DFT results

rock-salt MgO, Tc incorporated on the Mg sublattice, charge +2, spin 3/2, about Oh symmetry, nucleus: Tc with 6 O at 2.02 Å, part of the defect and with the most spin by PBEsol on HSE06 geometries (remark: transition-metal guests' couplings missed their lab check; the orbital term is left out, and may be large) → ⁹⁹Tc Fermi-contact hyperfine constant -233 MHz, technetium-99 anisotropic hyperfine coupling b (A∥ = a + 2b) 0.00 MHz
θ-Al2O3 (C2/m), Si on Al's site, charge 0, spin 1/2, on the Al site with 4 O at a mean 1.77 Å, about C1 symmetry, nucleus: O with 1 Si at 1.70 Å and 2 Al at 1.82 to 1.83 Å, 1.7 Å from the atom with the most spin by DFT-HSE06 (remark: this charge is never the stable one) → smallest-magnitude principal value of the ¹⁷O hyperfine tensor -154 MHz, ¹⁷O principal hyperfine coupling constant (middle by magnitude) -156 MHz, ¹⁷O HFC principal value Aii (greatest in magnitude) -199 MHz, core-polarization contribution to the ¹⁷O isotropic hyperfine coupling constant 8.90 MHz
reaction Ru(chd)(CO)3(g) + 3 H2O(g) → Ru(s) + C6H6(g) + 3 CO2(g) + 4 H2(g), chd: 1,3-cyclohexadiene by rev-vdW-DF2 (remark: this method missed its lab check, putting depositions too far uphill) → ZPE-uncorrected reaction energy (electronic energies only) 0.30 eV, free energy of reaction, ΔGr, at 200 °C and a partial pressure of 1 bar for each gas -2.51 eV, free energy of reaction, ΔGr, at 300 °C and a partial pressure of 1 bar for each gas -2.94 eV, free energy of reaction, ΔGr, at 400 °C and a partial pressure of 1 bar for each gas -3.38 eV
YCoSi2 (Cmcm, orthorhombic), J ⟂ [100] within the (001) surface plane, single crystal, Fuchs-Sondheimer-type diffuse surfaces with p = 0 by r²SCAN + a Boltzmann size-effect model (remark: not checked against measurements; its bulk resistivity comes from a calculation that missed its lab check) → electrical resistivity as a 5 nm thin film at 295 K 117 μΩ cm, electrical resistivity as a 10 nm thin film at 295 K 95.5 μΩ cm, electrical resistivity as a 20 nm thin film at 295 K 84.3 μΩ cm
CaF2 (Fm-3m, cubic), cleavage fracture on (100) planes, fluorite structure, the atoms of one plane divided between the two faces, both surfaces F-terminated by HSE06 on r²SCAN geometries (remark: not checked against measurements; may depend on the slab's thickness) → work of cleavage into two relaxed (1×1) surfaces 1.768 J/m²
β-Si3N4(0001) functionalized with NH2 at 6.0/nm² and NH at 6.0/nm², band of the free N-H stretch of hydrogen-bonded NH2 bonded to Si (the lower in wavenumber of 2 such; one mode per cell) at the reacting site after the step N-HfCl(NH2)2* + NH3 → N-Hf(NH2)3* + HCl (earlier: HfCl4 binds at N-H and loses Cl as HCl, then NH3 replaces the grafted group's Cl with NH2, releasing HCl (twice)), 1.5 nm² surface cell by rev-vdW-DF2 (remark: not checked against measurements; the product may have lower forms) → integrated IR absorption intensity per cell, polarised along the surface normal 0.2 km/mol
a shorted capacitor of polar (Pca21) ZrO2 (001) between N-ended MoN(0001) electrodes, 8 cation planes thick, NiAs-type MoN strained to fit the film, abrupt single-domain model, polarization counted from cubic fluorite by LDA on r²SCAN+rVV10 geometries (remark: the same calculation in r2SCAN+rVV10 missed its lab check; the electrode is strained by up to 7.6%; an electrode reconstructed; includes any change in the interface's bonding) → n-type SBH difference between polarization states (away from minus toward the electrode) -1.65 eV
short-circuited TiN(111)/Al0.67Sc0.33N(0001)/TiN(111) capacitor with a wurtzite film and Ti-terminated electrodes, 8 cation planes thick, ordered alloy with zigzag chains of the rarer cation, rock-salt TiN strained to fit the film, single domain, with 1/3 O added for each outermost cation at its top interface, polarized toward the top interface by PBEsol with a finer k-mesh on r²SCAN+rVV10 geometries (remark: the same calculation in HSE06 missed its lab check; the electrode is strained by up to 5.6%) → electron barrier height for polarization directed away from the interface 0.48 eV, electron barrier Φe at the interface with positive bound polarization charge 1.30 eV, EF − EV at the interface that the polarisation points away from 2.39 eV, hole barrier height for polarization directed toward the interface 1.57 eV
monoclinic ZrO2 (P2_1/c, monoclinic), Ni incorporated on the Zr sublattice, total spin moment of 1 μB in the -1 charge state and 2 μB in the -2 charge state by DFT-r2SCAN (remark: this method missed its lab check) → (2−/−) charge transition level above the VBM 1.18 eV, (2−/−) charge transition level below the CBM 2.97 eV
monoclinic HfO2 (P2_1/c, monoclinic), pair made of W incorporated on the Hf sublattice and Ca incorporated on the Hf sublattice, charge -2, spin 1, about C1 symmetry, nucleus: Hf with 7 O at 1.97 to 2.30 Å, 3.39 Å from the atom with the most spin by r²SCAN on HSE06 geometries → Voronoi spin population of the atom 0.018 electrons
Mo2N (I4_1/amd, tetragonal), unsupported (001) film with a thickness of 1.19 nm, made, 18-layer slab by RPBE on rescaled r²SCAN geometries (remark: not checked against measurements) → energy per atom relative to the bulk crystal at 0 K 0.182 eV per atom, excess energy per unit nominal surface area at 0 K 1.43 J/m²
the reaction CHCHCHCHC* → CCHCHCHC* + H* on Al/Cu-terminated θ-CuAl2(101) by optB88-vdW//rev-vdW-DF2 (remark: the same calculation in rev-vdW-DF2 missed its lab check; the surface itself rearranges) → Ea from the adsorbed reactant 1.31 eV
wurtzite AlN (P6_3mc, hexagonal), pair made of Ti incorporated on the Al sublattice and Hf incorporated on the Al sublattice, charge -1, spin 3/2, about C1 symmetry, nucleus: Al with 4 N at 1.85 to 1.92 Å, 2.93 Å from the atom with the most spin by PBEsol on HSE06 geometries (remark: the ground state is unsure; the isotropic part lacks core polarization) → a_iso(²⁷Al) 5.71 MHz, ²⁷Al anisotropic hyperfine constant b (A∥ = a + 2b) 2.31 MHz
first saddle point on the aqueous acid-hydrolysis path with H3O⁺ for Si-O bond cleavage in the SiO2 model cluster Si(OSiH3)(OH)2-OSiH3, 2 further explicit waters, etchant at 1 mol/L, associative path; at this point: Si-O forms and H transfer by ωB97M-V/SMD//B3LYP-D4 → Si-O Wiberg bond order (bond to the leaving group) 0.51, IAO atomic charge at the Si centre 1.89 e, IAO partial charge of the leaving oxygen atom -0.92 e, Wiberg bond index (WBI) for the incipient Si–O bond 0.28
h-BN (P6_3/mmc, hexagonal), pair made of O incorporated on the N sublattice and Mg incorporated on the B sublattice, measured cell parameters, net charge -1, electron spin 1/2, defect symmetry close to Cs by DFT-HSE06 → integrated spin density summed over all B sites 0.61 electrons, integrated spin density summed over all Mg sites 0.17 electrons, integrated spin density summed over all N sites 0.18 electrons, integrated spin density summed over all O sites 0.04 electrons
diamond(100)-(2×1), with one H on each dimer atom, etch step Cl2(g) → 2 Cl (near the surface, with no covalent bond to it), with none of the surface's bonds parted (the first reaction of Cl2 near the C-C dimer bond of (*C)2(*CH)CH), 1.01 nm² cell by transition-state theory on HSE06-D3(BJ)//r²SCAN+rVV10 (remark: r2SCAN+rVV10 missed its lab check on barriers; a spin crossing wasn't calculated; another bond may react more easily; its electronic state is in doubt) → log10 of the rate per empty site in s⁻¹ for gas-phase reactant at 1 Torr crossing the barrier at 25 °C -24.7, log10 of the rate per empty site in s⁻¹ for gas-phase reactant at 1 Torr crossing the barrier at 250 °C -12.6, log10 of the rate per empty site in s⁻¹ for gas-phase reactant at 1 Torr crossing the barrier at 600 °C -5.9, log10 of the rate coefficient in s⁻¹ for crossing the activation barrier from the adsorbed state, 25 °C -18.6, log10 of the rate coefficient in s⁻¹ for crossing the activation barrier from the adsorbed state, 250 °C -5.2
amorphous In-Ga-Zn-O (In:Ga:Zn = 1:3:2), O atom (bonded to 3 Ga; 3.21 Å from the defect) at an O vacancy with one H 2.5 Å away (charge -1; as H on metal; the missing O was bonded to 2 In, 1 Ga and 1 Zn; the metals nearest to the vacant site are In at 1.8 Å, In at 1.9 Å, Ga at 2.3 Å, Zn at 2.5 Å and Zn at 3.7 Å) by DFT-r2SCAN (remark: not checked against measurements; a learned potential made the glass; metals trap two of the electrons, and in HSE06 such forms are almost never as stable as charge +1; without the cell's charged background, about 0.2 eV higher per unit of positive charge; with the core hole its sign may differ) → initial-state chemical shift of the O 1s binding energy from its mean in the defect-free film 0.45 eV, change in the atom's initial-state O 1s binding energy on introducing the defect 0.09 eV
inward transport of O at the Al-terminated γ-TiAl(110) surface, indices of the four-atom cell, the most weakly bound atom of an adsorbed layer of 10.2 O atoms/nm² (7 per cell), with the others left on the surface, from its most stable site on the surface to that up to 2.15 Å deep by BEEF-vdW on rescaled rev-vdW-DF2 geometries (remark: not checked against measurements; the saddle leads to a state with another adatom moved) → overall activation energy (no ZPE) 0.83 eV
InAl7N8 (Cm), Na on Al's site, an ordered alloy, on the 2a site with 4 N neighbours at a mean 1.91 Å by DFT-HSE06 (remark: a further charge may be stable) → most positive thermodynamically stable charge state 1 e, q_min (lowest stable charge state) -2 e
wurtzite GaN (P63mc), Cd on Ga's site next to Mn on Ga's site, charge -1, spin 2, about Cs symmetry, nucleus: N with 1 Mn at 1.87 Å, 2 Ga at 1.90 Å and 1 Cd at 2.22 Å, 1.87 Å from the atom with the most spin by DFT-HSE06 → ¹⁴N principal hyperfine coupling constant (smallest in magnitude) -0.26 MHz, intermediate-magnitude principal value of the ¹⁴N hyperfine tensor 0.94 MHz, A(¹⁴N) principal value (largest in magnitude) -5.54 MHz, part of the ¹⁴N hyperfine constant a_iso due to core-electron spin polarization 1.07 MHz
the third transition state in the aqueous cleavage of the Si-C bond of SiF3-CH2NH2 (a cluster model of a low-k film, as made or after a plasma) by OH⁻, 3 further explicit waters, etchant at 1 mol/L, associative path; at this point: Si-C breaks and H transfer by B3LYP-D4/C-PCM → Si-C bond distance (bond to the leaving group) 2.762 Å, magnitude of the imaginary vibrational frequency 244 cm-1
oxidation of the Si–Si bond in the silicon cluster model SiH2(OH)-SiF3 by HO2⁻ in aqueous solution, 3 addl. explicit H2O, 1 M etchant, alt. path (not lowest found), stepwise oxidation by ωB97M-V/SMD//B3LYP-D4 (remark: this method missed its lab check) → Δ‡G at 25 °C (greatest increase from the reactants or any preceding local minimum) 69.7 kJ mol⁻¹
amorphous In-Ga-Zn-O (In:Ga:Zn = 1:4:1), O atom (neighbours Ga at 1.86 Å (which has 4 O), Ga at 1.91 Å (5 O), In at 2.17 Å (5 O)), non-defective cell, melt-quench realization 3, spectrum broadened by 1 eV, photon energies calibrated using the experimental ZnO peak by LAK with a full core hole on r²SCAN geometries (remark: such values missed their lab check; a learned potential made the glass) → O K-edge XAS peak position (5th of 5 peaks) 545.9 eV
clean Cu(111) surface, Al atom (bonded to 3 O, and to Cu of the surface) of intact adsorbed Al(OMe)3, adsorbed at a surface density of 1.14 × 10¹⁴ per cm² by RPBE ΔSCF on r²SCAN+rVV10 geometries (remark: not checked against measurements) → core-level Al 2p3/2 binding-energy shift (relative to Al bonded to 3 O in gaseous Al(OMe)3, after adding the adsorbate-free surface's work function) -2.52 eV